Crystal, System, Theory, Remark, Result
trivalent silicon defect bonded to three oxygen atoms near the SiO2/Si(001) interface in model 3, "3.6 Å into the amorphous SiO2 from interface 2, total charge 0, reaction: Si• + HF → Si-F + H", RPBE + transition-state theory with a kT/h prefactor, "one path at one site in one model; the released atom ends up bonded, not free; not checked against measurements", log10 of the zero-point-corrected forward rate per second (at 125 °C) 3.6; log10 of the zero-point-corrected forward rate per second (at 400 °C) 7.6
Si dangling bond backed by two C and one N near the nitrided SiO2/4H-SiC(11-20) interface, "0.6 Å into the 4H-SiC from interface 1, total charge 0, reaction: Si-H → bare Si + H in a nearby bond", RPBE + transition-state theory with a kT/h prefactor, one path at one site in one model; the bonds that change differ from those named; the same calculation in HSE06 missed its lab check, log10 of the zero-point-corrected forward rate per second (at 125 °C) -24.9; log10 of the zero-point-corrected forward rate per second (at 400 °C) -9.2; log10 of the zero-point-corrected reverse rate per second (at 125 °C) 7.6; log10 of the zero-point-corrected reverse rate per second (at 400 °C) 10.0